Calculated properties

WC predicts that HfP (space group Fm-3m) has a density of states N(E) averaged over approximately EF ± 0.2 eV of 0.414 states/eV per atom and an average Fermi velocity of 8.845 10⁵ m/s. optB88-vdW gives a neutral F vacancy (VF) in KAuF4 (space group I4/mcm) (pure-element reservoirs, 24-atom supercell) (remark: doubtful: it includes the strain energy of another functional's geometry) a formation enthalpy of 3.18 eV.